Computed values

DFT (r2SCAN) gives AuAgLa₂ [Pm] an absorptive part of the interband relative permittivity at 0.5 eV of 81, an absorptive part of the interband relative permittivity at 0.75 eV of 48, an absorptive part of the interband relative permittivity at 1 eV of 37, an absorptive part of the interband relative permittivity at 1.25 eV of 29, an absorptive part of the interband relative permittivity at 1.5 eV of 19 and an absorptive part of the interband relative permittivity at 2 eV of 10.
DFT (r2SCAN) gives ordered CoPtGe₀.₅Si₀.₅ [P4mm] an absorptive part of the interband relative permittivity at 0.5 eV of 33, an absorptive part of the interband relative permittivity at 0.75 eV of 27, an absorptive part of the interband relative permittivity at 1 eV of 31, an absorptive part of the interband relative permittivity at 1.25 eV of 31, an absorptive part of the interband relative permittivity at 1.5 eV of 26 and an absorptive part of the interband relative permittivity at 2 eV of 19.
DFT (r2SCAN) gives Sn₂Pt₇YGe₂ [I4/mmm] an absorptive part of the interband relative permittivity at 3 eV of 15 and an absorptive part of the interband relative permittivity at 5 eV of 6.0.
DFT (r2SCAN) gives Ir2Zn5Ga [Immm] an absorptive part of the interband relative permittivity at 3 eV of 12 and an absorptive part of the interband relative permittivity at 5 eV of 8.5.
DFT (r2SCAN) predicts that Mo₃V₃Ge₂ [R32] has an absorptive part of the interband relative permittivity at 0.5 eV of 58, an absorptive part of the interband relative permittivity at 0.75 eV of 59, an absorptive part of the interband relative permittivity at 1 eV of 56, an absorptive part of the interband relative permittivity at 1.25 eV of 44, an absorptive part of the interband relative permittivity at 1.5 eV of 41 and an absorptive part of the interband relative permittivity at 2 eV of 36.
DFT (r2SCAN) predicts that Ni₂LaGe [R3̄m] has an absorptive part of the interband relative permittivity at 3 eV of 9.6 and an absorptive part of the interband relative permittivity at 5 eV of 6.6.
DFT (r2SCAN) predicts that MnTa₈ [I4/mmm] has an absorptive part of the interband relative permittivity at 0.5 eV of 99, an absorptive part of the interband relative permittivity at 0.75 eV of 47, an absorptive part of the interband relative permittivity at 1 eV of 34, an absorptive part of the interband relative permittivity at 1.25 eV of 24, an absorptive part of the interband relative permittivity at 1.5 eV of 19 and an absorptive part of the interband relative permittivity at 2 eV of 14.
DFT (r2SCAN) gives Pd₄Mg₈Ca [I4/mmm] an absorptive part of the interband relative permittivity at 0.5 eV of 109, an absorptive part of the interband relative permittivity at 0.75 eV of 43, an absorptive part of the interband relative permittivity at 1 eV of 24, an absorptive part of the interband relative permittivity at 1.25 eV of 18, an absorptive part of the interband relative permittivity at 1.5 eV of 13 and an absorptive part of the interband relative permittivity at 2 eV of 10.
DFT (r2SCAN) gives Ga₄ZnAg₅ [C2/m] an absorptive part of the interband relative permittivity at 3 eV of 9.1 and an absorptive part of the interband relative permittivity at 5 eV of 3.4.
DFT (r2SCAN) predicts that Sn₆GaMg₅ [Cmmm] has an absorptive part of the interband relative permittivity at 0.5 eV of 133, an absorptive part of the interband relative permittivity at 0.75 eV of 71, an absorptive part of the interband relative permittivity at 1 eV of 37, an absorptive part of the interband relative permittivity at 1.25 eV of 29, an absorptive part of the interband relative permittivity at 1.5 eV of 25 and an absorptive part of the interband relative permittivity at 2 eV of 23.
r²SCAN+rVV10 predicts that Bi [Cmcm] has an absorptive part of the interband relative permittivity at 0.5 eV of 107, an absorptive part of the interband relative permittivity at 0.75 eV of 54, an absorptive part of the interband relative permittivity at 1 eV of 33, an absorptive part of the interband relative permittivity at 1.25 eV of 21, an absorptive part of the interband relative permittivity at 1.5 eV of 15 and an absorptive part of the interband relative permittivity at 2 eV of 11.
DFT (r2SCAN) gives NbPd12Sn3 [P4/mmm] an absorptive part of the interband relative permittivity at 0.5 eV of 52, an absorptive part of the interband relative permittivity at 0.75 eV of 36, an absorptive part of the interband relative permittivity at 1 eV of 49, an absorptive part of the interband relative permittivity at 1.25 eV of 55, an absorptive part of the interband relative permittivity at 1.5 eV of 47 and an absorptive part of the interband relative permittivity at 2 eV of 36.
DFT (r2SCAN) predicts that AlGaAuSc [Pmmm] has an absorptive part of the interband relative permittivity at 0.5 eV of 27, an absorptive part of the interband relative permittivity at 0.75 eV of 34, an absorptive part of the interband relative permittivity at 1 eV of 37, an absorptive part of the interband relative permittivity at 1.25 eV of 24, an absorptive part of the interband relative permittivity at 1.5 eV of 21 and an absorptive part of the interband relative permittivity at 2 eV of 19.
DFT (r2SCAN) predicts that TiHfB₃ [Cmcm] has an absorptive part of the interband relative permittivity at 3 eV of 16 and an absorptive part of the interband relative permittivity at 5 eV of 9.0.
DFT (r2SCAN) predicts that B2 TlTm has an absorptive part of the interband relative permittivity at 3 eV of 9.5 and an absorptive part of the interband relative permittivity at 5 eV of 5.7.
DFT (r2SCAN) predicts that Ca2Rh3P3 [Immm] has an absorptive part of the interband relative permittivity at 0.5 eV of 51, an absorptive part of the interband relative permittivity at 0.75 eV of 42, an absorptive part of the interband relative permittivity at 1 eV of 35, an absorptive part of the interband relative permittivity at 1.25 eV of 29, an absorptive part of the interband relative permittivity at 1.5 eV of 23 and an absorptive part of the interband relative permittivity at 2 eV of 16.
r²SCAN+U gives KSrFeCmO6 [F-43m] an absorptive part of the interband relative permittivity at 0.5 eV of 0.39, an absorptive part of the interband relative permittivity at 0.75 eV of 2.0, an absorptive part of the interband relative permittivity at 1 eV of 13, an absorptive part of the interband relative permittivity at 1.25 eV of 18, an absorptive part of the interband relative permittivity at 1.5 eV of 16 and an absorptive part of the interband relative permittivity at 2 eV of 6.6.
DFT (r2SCAN) predicts that B2 LuMg [Pm-3m] has an absorptive part of the interband relative permittivity at 3 eV of 10 and an absorptive part of the interband relative permittivity at 5 eV of 3.4.
DFT (r2SCAN) gives Y₃CSb [Cmmm] an absorptive part of the interband relative permittivity at 3 eV of 11 and an absorptive part of the interband relative permittivity at 5 eV of 9.5.
DFT (r2SCAN) gives Sr2Pt7ZnP3 [I-4m2] an absorptive part of the interband relative permittivity at 3 eV of 12 and an absorptive part of the interband relative permittivity at 5 eV of 6.7.
DFT (r2SCAN) predicts that Rh₃SrGe₂ [P6/mmm] has an absorptive part of the interband relative permittivity at 0.5 eV of 36, an absorptive part of the interband relative permittivity at 0.75 eV of 15, an absorptive part of the interband relative permittivity at 1 eV of 12, an absorptive part of the interband relative permittivity at 1.25 eV of 15, an absorptive part of the interband relative permittivity at 1.5 eV of 26 and an absorptive part of the interband relative permittivity at 2 eV of 19.
DFT (r2SCAN) gives Zr3RuS6 [R-3] an absorptive part of the interband relative permittivity at 3 eV of 7.6 and an absorptive part of the interband relative permittivity at 5 eV of 9.2.
DFT (r2SCAN) gives Ir₃HfB₄ [P6₃/m] an absorptive part of the interband relative permittivity at 3 eV of 17 and an absorptive part of the interband relative permittivity at 5 eV of 12.
DFT (r2SCAN) predicts that GaAu₄Sc₅ [P4/mmm] has an absorptive part of the interband relative permittivity at 3 eV of 8.5 and an absorptive part of the interband relative permittivity at 5 eV of 8.0.
DFT (r2SCAN) gives Ac₂CaSi₂ [P4/mbm] an absorptive part of the interband relative permittivity at 0.5 eV of 9.4, an absorptive part of the interband relative permittivity at 0.75 eV of 9.3, an absorptive part of the interband relative permittivity at 1 eV of 13, an absorptive part of the interband relative permittivity at 1.25 eV of 18, an absorptive part of the interband relative permittivity at 1.5 eV of 19 and an absorptive part of the interband relative permittivity at 2 eV of 23.
r²SCAN+rVV10 gives ordered Ba₂SeBr₀.₅Cl₀.₅ [P2/m] an absorptive part of the interband relative permittivity at 0.5 eV of 2.0, an absorptive part of the interband relative permittivity at 0.75 eV of 1.0, an absorptive part of the interband relative permittivity at 1 eV of 0.47, an absorptive part of the interband relative permittivity at 1.25 eV of 0.33, an absorptive part of the interband relative permittivity at 1.5 eV of 0.33 and an absorptive part of the interband relative permittivity at 2 eV of 0.34.
DFT (r2SCAN) gives Ga₄Ir₂RhLa [R3̄m] an absorptive part of the interband relative permittivity at 0.5 eV of 41, an absorptive part of the interband relative permittivity at 0.75 eV of 32, an absorptive part of the interband relative permittivity at 1 eV of 27, an absorptive part of the interband relative permittivity at 1.25 eV of 30, an absorptive part of the interband relative permittivity at 1.5 eV of 22 and an absorptive part of the interband relative permittivity at 2 eV of 16.
DFT (r2SCAN) predicts that PdCoSc₂C [P4/mmm] has an absorptive part of the interband relative permittivity at 3 eV of 8.2 and an absorptive part of the interband relative permittivity at 5 eV of 8.7.
DFT (r2SCAN) gives InPt₂Dy [P6₃/mmc] an absorptive part of the interband relative permittivity at 0.5 eV of 92, an absorptive part of the interband relative permittivity at 0.75 eV of 50, an absorptive part of the interband relative permittivity at 1 eV of 29, an absorptive part of the interband relative permittivity at 1.25 eV of 21, an absorptive part of the interband relative permittivity at 1.5 eV of 17 and an absorptive part of the interband relative permittivity at 2 eV of 13.
DFT (r2SCAN) predicts that Ti₂MgScN [P4/mmm] has an absorptive part of the interband relative permittivity at 0.5 eV of 27, an absorptive part of the interband relative permittivity at 0.75 eV of 32, an absorptive part of the interband relative permittivity at 1 eV of 32, an absorptive part of the interband relative permittivity at 1.25 eV of 24, an absorptive part of the interband relative permittivity at 1.5 eV of 18 and an absorptive part of the interband relative permittivity at 2 eV of 19.
DFT (r2SCAN) gives GaZnCu₂Sc₄ [R3̄m] an absorptive part of the interband relative permittivity at 3 eV of 11 and an absorptive part of the interband relative permittivity at 5 eV of 9.7.
DFT (r2SCAN) gives AlCuNiSc [F4̄3m] an absorptive part of the interband relative permittivity at 0.5 eV of 60, an absorptive part of the interband relative permittivity at 0.75 eV of 34, an absorptive part of the interband relative permittivity at 1 eV of 40, an absorptive part of the interband relative permittivity at 1.25 eV of 28, an absorptive part of the interband relative permittivity at 1.5 eV of 15 and an absorptive part of the interband relative permittivity at 2 eV of 11.